Relaxed structures from a DFT study of Mo(PF3)6 adsorbed on Mo/Si-terminated tetragonal MoSi2(110)

They can include metastable forms and reference structures, such as a clean host or a free molecule. Learned potentials proposed many of the starting structures, and made any amorphous part.

A slab (F18Mo37P6Si72), relaxed in rev-vdW-DF2 with the first 54 atoms held:
133
Lattice="13.6297 0 0 -6.8034 11.8102 0 0 0 27.5" pbc="T T F"
Si 3.422 0.648 6
Si 7.966 0.648 6
Si 12.509 0.648 6
Mo 1.138 1.968 6
Mo 5.681 1.968 6
Mo 10.224 1.968 6
Si -1.147 3.289 6
Si 3.396 3.289 6
Si 7.94 3.289 6
Si 1.154 4.585 6
Si 5.698 4.585 6
Si 10.241 4.585 6
Mo -1.13 5.905 6
Mo 3.413 5.905 6
Mo 7.956 5.905 6
Si -3.415 7.226 6
Si 1.129 7.226 6
Si 5.672 7.226 6
Si -1.113 8.521 6
Si 3.43 8.521 6
Si 7.973 8.521 6
Mo -3.398 9.842 6
Mo 1.145 9.842 6
Mo 5.689 9.842 6
Si -5.683 11.162 6
Si -1.139 11.162 6
Si 3.404 11.162 6
Mo 0 0 8.273
Mo 4.543 0 8.273
Mo 9.086 0 8.273
Si 2.259 1.321 8.273
Si 6.802 1.321 8.273
Si 11.345 1.321 8.273
Si 0.017 2.616 8.273
Si 4.56 2.616 8.273
Si 9.103 2.616 8.273
Mo -2.268 3.937 8.273
Mo 2.275 3.937 8.273
Mo 6.819 3.937 8.273
Si -0.009 5.257 8.273
Si 4.534 5.257 8.273
Si 9.077 5.257 8.273
Si -2.251 6.553 8.273
Si 2.292 6.553 8.273
Si 6.835 6.553 8.273
Mo -4.536 7.873 8.273
Mo 0.008 7.873 8.273
Mo 4.551 7.873 8.273
Si -2.277 9.194 8.273
Si 2.266 9.194 8.273
Si 6.809 9.194 8.273
Si -4.519 10.49 8.273
Si 0.024 10.49 8.273
Si 4.568 10.49 8.273
Mo 1.137 1.968 10.521
Mo 5.68 1.969 10.52
Mo 10.225 1.971 10.519
Mo -1.132 5.903 10.52
Mo 3.412 5.903 10.521
Mo 7.956 5.905 10.519
Mo -3.398 9.842 10.52
Mo 1.145 9.842 10.518
Mo 5.69 9.845 10.522
Si 3.425 0.647 10.566
Si 7.965 0.648 10.57
Si 12.508 0.647 10.567
Si -1.148 3.29 10.568
Si 3.398 3.289 10.571
Si 7.939 3.289 10.571
Si 1.155 4.585 10.567
Si 5.698 4.585 10.57
Si 10.239 4.586 10.571
Si -3.415 7.225 10.572
Si 1.129 7.227 10.569
Si 5.671 7.226 10.57
Si -1.113 8.522 10.57
Si 3.43 8.521 10.57
Si 7.973 8.521 10.57
Si -5.682 11.161 10.571
Si -1.138 11.162 10.571
Si 3.403 11.161 10.569
Mo 0.001 0.002 12.723
Mo 4.544 -0.001 12.717
Mo 9.086 0 12.717
Mo -2.266 3.936 12.721
Mo 2.273 3.934 12.722
Mo 6.819 3.937 12.719
Mo -4.536 7.873 12.719
Mo 0.008 7.873 12.717
Mo 4.551 7.874 12.718
Si 2.248 1.328 12.803
Si 6.783 1.331 12.83
Si 11.319 1.325 12.811
Si 0.036 2.606 12.81
Si 4.584 2.603 12.83
Si 9.12 2.602 12.829
Si -0.026 5.276 12.812
Si 4.518 5.271 12.826
Si 9.056 5.269 12.83
Si -2.23 6.545 12.829
Si 2.314 6.546 12.828
Si 6.855 6.541 12.83
Si -2.296 9.204 12.83
Si 2.246 9.206 12.828
Si 6.789 9.2 12.826
Si -4.495 10.475 12.83
Si 0.045 10.478 12.829
Si 4.584 10.474 12.828
F 0.196 0.137 15.676
F -1.97 3.647 15.715
F 2.125 3.83 15.734
F 11.589 0.757 16.229
F 2.714 1.561 16.206
F -0.338 5.283 16.322
P 13.001 0.665 16.925
P 2.08 2.802 16.943
P -1.11 4.076 16.978
F 5.995 11.079 17.629
F 3.386 3.301 17.672
F -2.232 4.913 17.705
Mo 0.119 2.49 18.247
F -4.988 11.414 19.016
F 10.421 2.467 19.104
F 1.81 5.34 19.165
P 1.402 1.017 19.58
P 11.864 2.09 19.618
P 0.739 4.29 19.65
F 11.55 0.61 20.063
F 2.832 1.48 20.06
F -0.373 5.315 20.101
F 0.854 0.542 20.982
F 11.771 2.762 21.043
F 1.346 3.999 21.077

A slab (F18Mo37P6Si72), relaxed in rev-vdW-DF2 with the first 54 atoms held:
133
Lattice="13.6297 0 0 -6.8034 11.8102 0 0 0 27.5" pbc="T T F"
Si 3.422 0.648 6
Si 7.966 0.648 6
Si 12.509 0.648 6
Mo 1.138 1.968 6
Mo 5.681 1.968 6
Mo 10.224 1.968 6
Si -1.147 3.289 6
Si 3.396 3.289 6
Si 7.94 3.289 6
Si 1.154 4.585 6
Si 5.698 4.585 6
Si 10.241 4.585 6
Mo -1.13 5.905 6
Mo 3.413 5.905 6
Mo 7.956 5.905 6
Si -3.415 7.226 6
Si 1.129 7.226 6
Si 5.672 7.226 6
Si -1.113 8.521 6
Si 3.43 8.521 6
Si 7.973 8.521 6
Mo -3.398 9.842 6
Mo 1.145 9.842 6
Mo 5.689 9.842 6
Si -5.683 11.162 6
Si -1.139 11.162 6
Si 3.404 11.162 6
Mo 0 0 8.273
Mo 4.543 0 8.273
Mo 9.086 0 8.273
Si 2.259 1.321 8.273
Si 6.802 1.321 8.273
Si 11.345 1.321 8.273
Si 0.017 2.616 8.273
Si 4.56 2.616 8.273
Si 9.103 2.616 8.273
Mo -2.268 3.937 8.273
Mo 2.275 3.937 8.273
Mo 6.819 3.937 8.273
Si -0.009 5.257 8.273
Si 4.534 5.257 8.273
Si 9.077 5.257 8.273
Si -2.251 6.553 8.273
Si 2.292 6.553 8.273
Si 6.835 6.553 8.273
Mo -4.536 7.873 8.273
Mo 0.008 7.873 8.273
Mo 4.551 7.873 8.273
Si -2.277 9.194 8.273
Si 2.266 9.194 8.273
Si 6.809 9.194 8.273
Si -4.519 10.49 8.273
Si 0.024 10.49 8.273
Si 4.568 10.49 8.273
Mo 1.138 1.968 10.518
Mo 5.681 1.968 10.518
Mo 10.223 1.965 10.521
Mo -1.128 5.908 10.521
Mo 3.413 5.905 10.518
Mo 7.957 5.905 10.518
Mo -3.398 9.842 10.518
Mo 1.146 9.842 10.526
Mo 5.689 9.842 10.518
Si 3.421 0.649 10.57
Si 7.966 0.649 10.57
Si 12.51 0.648 10.57
Si -1.147 3.289 10.569
Si 3.397 3.288 10.571
Si 7.939 3.29 10.569
Si 1.155 4.584 10.57
Si 5.698 4.585 10.571
Si 10.242 4.584 10.569
Si -3.416 7.225 10.569
Si 1.129 7.224 10.57
Si 5.673 7.225 10.57
Si -1.114 8.52 10.569
Si 3.432 8.52 10.567
Si 7.973 8.521 10.571
Si -5.682 11.162 10.571
Si -1.141 11.164 10.567
Si 3.405 11.163 10.57
Mo 0 0.001 12.718
Mo 4.542 0.001 12.716
Mo -2.268 3.937 12.717
Mo 2.275 3.936 12.718
Mo 6.82 3.937 12.718
Mo -4.535 7.872 12.718
Mo 0.008 7.875 12.725
Mo 4.553 7.872 12.716
Mo 2.282 11.809 12.725
Si 2.238 1.332 12.829
Si 6.778 1.337 12.821
Si 11.331 1.336 12.825
Si 0.037 2.605 12.83
Si 4.58 2.606 12.831
Si 9.124 2.612 12.824
Si -0.03 5.262 12.826
Si 4.515 5.268 12.831
Si 9.057 5.269 12.829
Si -2.237 6.537 12.823
Si 2.317 6.538 12.821
Si 6.856 6.541 12.828
Si -2.303 9.206 12.82
Si 2.253 9.201 12.813
Si 6.791 9.206 12.831
Si -4.5 10.478 12.83
Si 0.037 10.483 12.811
Si 4.593 10.475 12.82
F 8.989 0.014 15.608
F -0.086 7.99 15.612
F 2.191 7.534 16.167
F 3.682 10.048 16.164
F -1.813 10.253 16.229
F 6.199 0.497 16.273
P 0.879 8.045 16.874
P 2.605 10.955 16.872
P -0.846 11.046 17.187
F 10.405 0.195 17.503
F 0.439 6.669 17.512
F -1.952 11.677 18.125
Mo 0.97 9.96 18.265
F 7.831 1.482 18.991
F -1.925 8.3 18.97
F 4.185 9.43 19.349
F 2.967 7.385 19.352
P 2.696 8.932 19.506
P 7.951 0.056 19.659
P -0.629 8.894 19.651
F 9.293 0.303 20.451
F -0.207 7.609 20.463
F -1.339 9.667 20.824
F 6.951 0.293 20.851
F 2.62 8.98 21.082

A slab (F18Mo37P6Si72), relaxed in rev-vdW-DF2 with the first 54 atoms held:
133
Lattice="13.6297 0 0 -6.8034 11.8102 0 0 0 27.5" pbc="T T F"
Si 3.422 0.648 6
Si 7.966 0.648 6
Si 12.509 0.648 6
Mo 1.138 1.968 6
Mo 5.681 1.968 6
Mo 10.224 1.968 6
Si -1.147 3.289 6
Si 3.396 3.289 6
Si 7.94 3.289 6
Si 1.154 4.585 6
Si 5.698 4.585 6
Si 10.241 4.585 6
Mo -1.13 5.905 6
Mo 3.413 5.905 6
Mo 7.956 5.905 6
Si -3.415 7.226 6
Si 1.129 7.226 6
Si 5.672 7.226 6
Si -1.113 8.521 6
Si 3.43 8.521 6
Si 7.973 8.521 6
Mo -3.398 9.842 6
Mo 1.145 9.842 6
Mo 5.689 9.842 6
Si -5.683 11.162 6
Si -1.139 11.162 6
Si 3.404 11.162 6
Mo 0 0 8.273
Mo 4.543 0 8.273
Mo 9.086 0 8.273
Si 2.259 1.321 8.273
Si 6.802 1.321 8.273
Si 11.345 1.321 8.273
Si 0.017 2.616 8.273
Si 4.56 2.616 8.273
Si 9.103 2.616 8.273
Mo -2.268 3.937 8.273
Mo 2.275 3.937 8.273
Mo 6.819 3.937 8.273
Si -0.009 5.257 8.273
Si 4.534 5.257 8.273
Si 9.077 5.257 8.273
Si -2.251 6.553 8.273
Si 2.292 6.553 8.273
Si 6.835 6.553 8.273
Mo -4.536 7.873 8.273
Mo 0.008 7.873 8.273
Mo 4.551 7.873 8.273
Si -2.277 9.194 8.273
Si 2.266 9.194 8.273
Si 6.809 9.194 8.273
Si -4.519 10.49 8.273
Si 0.024 10.49 8.273
Si 4.568 10.49 8.273
Mo 1.138 1.968 10.519
Mo 5.679 1.966 10.521
Mo 10.224 1.969 10.518
Mo -1.13 5.905 10.519
Mo 3.413 5.905 10.519
Mo 7.958 5.908 10.521
Mo -3.398 9.841 10.526
Mo 1.145 9.842 10.518
Mo 5.688 9.842 10.518
Si 3.422 0.649 10.57
Si 7.967 0.648 10.569
Si 12.507 0.649 10.57
Si -1.147 3.288 10.571
Si 3.396 3.29 10.57
Si 7.939 3.289 10.569
Si 1.154 4.585 10.571
Si 5.698 4.584 10.57
Si 10.241 4.583 10.569
Si -3.415 7.224 10.57
Si 1.13 7.225 10.57
Si 5.671 7.225 10.569
Si -1.111 8.52 10.567
Si 3.43 8.521 10.571
Si 7.972 8.521 10.57
Si -5.684 11.164 10.568
Si -1.139 11.163 10.569
Si 3.404 11.162 10.571
Mo -0.002 0.001 12.716
Mo 9.086 0.001 12.718
Mo -2.269 3.936 12.718
Mo 2.276 3.937 12.718
Mo 6.819 3.937 12.717
Mo -4.535 7.874 12.725
Mo 0.009 7.873 12.716
Mo 4.551 7.872 12.718
Mo -2.259 11.807 12.724
Si 2.235 1.335 12.824
Si 6.788 1.336 12.823
Si 11.325 1.332 12.828
Si 0.036 2.606 12.831
Si 4.581 2.61 12.827
Si 9.124 2.605 12.829
Si -0.029 5.268 12.831
Si 4.514 5.268 12.83
Si 9.056 5.261 12.823
Si -2.227 6.537 12.822
Si 2.313 6.541 12.829
Si 6.849 6.537 12.824
Si -2.29 9.2 12.81
Si 2.248 9.206 12.83
Si 6.784 9.209 12.821
Si -4.505 10.483 12.814
Si 0.05 10.479 12.818
Si 4.586 10.478 12.831
F -4.478 7.829 15.605
F -2.095 11.588 15.63
F 2.445 0.288 16.188
F -0.487 9.201 16.16
F 7.699 9.633 16.189
F -1.735 7.178 16.333
P -4.872 8.692 16.881
P -3.06 11.547 16.892
P -1.438 8.471 17.184
F 4.219 1.096 17.54
F 7.738 7.658 17.502
F -0.314 7.858 18.112
Mo -3.203 9.628 18.274
F -3.364 6.297 19.004
F -0.247 11.181 18.96
F 1.684 0.451 19.373
F 7.239 10.25 19.388
P -4.887 10.708 19.528
P -3.44 7.728 19.668
P -1.559 10.635 19.651
F 4.875 0.126 20.465
F 8.839 7.525 20.459
F -0.87 9.838 20.82
F -2.45 7.463 20.862
F -4.797 10.662 21.103

A slab (F18Mo37P6Si72), relaxed in rev-vdW-DF2 with the first 54 atoms held:
133
Lattice="13.6297 0 0 -6.8034 11.8102 0 0 0 27.5" pbc="T T F"
Si 3.422 0.648 6
Si 7.966 0.648 6
Si 12.509 0.648 6
Mo 1.138 1.968 6
Mo 5.681 1.968 6
Mo 10.224 1.968 6
Si -1.147 3.289 6
Si 3.396 3.289 6
Si 7.94 3.289 6
Si 1.154 4.585 6
Si 5.698 4.585 6
Si 10.241 4.585 6
Mo -1.13 5.905 6
Mo 3.413 5.905 6
Mo 7.956 5.905 6
Si -3.415 7.226 6
Si 1.129 7.226 6
Si 5.672 7.226 6
Si -1.113 8.521 6
Si 3.43 8.521 6
Si 7.973 8.521 6
Mo -3.398 9.842 6
Mo 1.145 9.842 6
Mo 5.689 9.842 6
Si -5.683 11.162 6
Si -1.139 11.162 6
Si 3.404 11.162 6
Mo 0 0 8.273
Mo 4.543 0 8.273
Mo 9.086 0 8.273
Si 2.259 1.321 8.273
Si 6.802 1.321 8.273
Si 11.345 1.321 8.273
Si 0.017 2.616 8.273
Si 4.56 2.616 8.273
Si 9.103 2.616 8.273
Mo -2.268 3.937 8.273
Mo 2.275 3.937 8.273
Mo 6.819 3.937 8.273
Si -0.009 5.257 8.273
Si 4.534 5.257 8.273
Si 9.077 5.257 8.273
Si -2.251 6.553 8.273
Si 2.292 6.553 8.273
Si 6.835 6.553 8.273
Mo -4.536 7.873 8.273
Mo 0.008 7.873 8.273
Mo 4.551 7.873 8.273
Si -2.277 9.194 8.273
Si 2.266 9.194 8.273
Si 6.809 9.194 8.273
Si -4.519 10.49 8.273
Si 0.024 10.49 8.273
Si 4.568 10.49 8.273
Mo 1.137 1.968 10.518
Mo 5.681 1.969 10.518
Mo 10.222 1.965 10.521
Mo -1.129 5.908 10.521
Mo 3.414 5.905 10.518
Mo 7.957 5.905 10.519
Mo -3.398 9.842 10.519
Mo 1.146 9.843 10.525
Mo 5.689 9.841 10.519
Si 3.421 0.648 10.57
Si 7.966 0.649 10.57
Si 12.51 0.648 10.569
Si -1.147 3.289 10.569
Si 3.397 3.288 10.571
Si 7.939 3.29 10.569
Si 1.155 4.583 10.569
Si 5.698 4.585 10.571
Si 10.242 4.585 10.57
Si -3.415 7.225 10.57
Si 1.128 7.224 10.568
Si 5.673 7.225 10.57
Si -1.115 8.521 10.57
Si 3.432 8.52 10.566
Si 7.973 8.521 10.572
Si -5.682 11.162 10.571
Si -1.141 11.163 10.568
Si 3.405 11.163 10.57
Mo 0 0.001 12.718
Mo 4.541 0.001 12.716
Mo -2.268 3.936 12.717
Mo 2.275 3.936 12.717
Mo 6.82 3.937 12.718
Mo -4.535 7.872 12.718
Mo 0.011 7.873 12.723
Mo 4.551 7.872 12.716
Mo 2.282 11.809 12.726
Si 2.238 1.332 12.828
Si 6.777 1.335 12.82
Si 11.331 1.336 12.823
Si 0.037 2.604 12.829
Si 4.579 2.606 12.831
Si 9.124 2.613 12.824
Si -0.029 5.261 12.823
Si 4.515 5.266 12.829
Si 9.058 5.269 12.83
Si -2.234 6.538 12.828
Si 2.314 6.536 12.816
Si 6.856 6.541 12.829
Si -2.301 9.207 12.826
Si 2.254 9.202 12.809
Si 6.791 9.205 12.832
Si -4.5 10.478 12.831
Si 0.037 10.479 12.815
Si 4.594 10.477 12.822
F 2.327 11.786 15.583
F 0.345 7.801 15.655
F 3.243 7.727 16.105
F 6.84 0.287 16.184
F -1.256 9.477 16.221
F 4.34 9.829 16.347
P -0.103 8.656 16.915
P 1.396 11.687 16.869
P 3.378 8.887 17.166
F 8.561 1.29 17.474
F -1.011 7.552 17.587
F 4.478 8.207 18.078
Mo 1.479 9.785 18.273
F 1.666 6.451 18.953
F 4.264 11.628 18.994
F 6.092 0.371 19.384
F -1.752 10.042 19.42
P -0.307 10.665 19.542
P 1.5 7.858 19.652
P 2.981 10.986 19.654
F 9.264 0.464 20.402
F 0.228 7.516 20.522
F 2.587 7.669 20.774
F 3.69 10.299 20.88
F -0.195 10.636 21.117
